Computed values

Hf-Ir-Cu-Sn compound Hf2IrCuSn2 (P-4m2, No. 115)
functional: hybrid DFT (HSE06)
calculated direct band gap: 0.32 eV

LiSiB6 (Imma, No. 74)
functional: hybrid DFT (HSE06)
calculated direct band gap: 2.75 eV

Tl2Ca2O5 (Cmcm)
functional: hybrid DFT (HSE06)
calculated direct band gap: 2.32 eV

lithium beryllium zinc arsenide (Li3Be2ZnAs3) (P3m1, No. 156)
functional: DFT (r2SCAN)
calculated direct band gap: 2.37 eV

InAl2BiSb2 (P3m1)
functional: hybrid DFT (HSE06)
calculated direct band gap: 0.78 eV

potassium sodium zinc phosphide (K3NaZnP14) (P1, No. 1)
functional: hybrid DFT (HSE06)
calculated direct band gap: 2.89 eV

strontium tin sulfide (Sr3SnS) (Pnma, No. 62)
functional: hybrid DFT (HSE06)
calculated direct band gap: 1.15 eV

Li2NiO3 (C2/m)
functional: r2SCAN+U
calculated direct band gap: 1.93 eV

potassium terbium silver selenide (KTb2AgSe4) (Cmcm, No. 63)
functional: hybrid DFT (HSE06)
remark: 4f levels left out
calculated direct band gap: 2.09 eV
calculated band gap in the presence of spin-orbit coupling: 1.83 eV

CaHf5TiTaCo7Sb7As (R3m, No. 160)
functional: hybrid DFT (HSE06)
calculated direct band gap: 1.30 eV

TiTaRu4AlSi (P4/mmm, No. 123)
functional: hybrid DFT (HSE06)
calculated direct band gap: 0.56 eV
crystallographic density Dx: 10.40 g/cm^3
E_hull (compound itself excluded from the hull): 22 meV/atom

sodium niobium oxide (NaNbO2) (P-6m2, No. 187)
functional: DFT (r2SCAN)
calculated direct band gap: 1.84 eV

indium(III) nitride (InN)
functional: hybrid DFT (HSE06)
calculated direct band gap: 0.71 eV
crystallographic density Dx: 6.92 g/cm^3
E_hull (compound itself excluded from the hull): 74 meV/atom
experimental value: band gap 0.7 eV (wurtzite, 298 K, approximate), density 6.88 g/cm³ (hexagonal, 298 K)

magnesium cadmium selenide (Mg2Cd3Se5) (I-4m2, No. 119)
functional: hybrid DFT (HSE06)
calculated direct band gap: 2.25 eV

PdRe2O8 (Fddd)
functional: hybrid DFT (HSE06)
calculated direct band gap: 3.10 eV

Pt3GeO8 (C2/m, No. 12)
functional: hybrid DFT (HSE06)
calculated direct band gap: 1.84 eV
crystallographic density Dx: 10.57 g/cm^3